| Formula | Space group | System | Theory | Mean screening shift of the Ir 4f7/2 core level [eV] |
|---|---|---|---|---|
| Ir2 Na1 Ti1 | No. 225 | element: Ir | r2SCAN | 0.16 |
| Ir2 Li1 Ti1 | No. 123 | element: Ir | r2SCAN | 0.24 |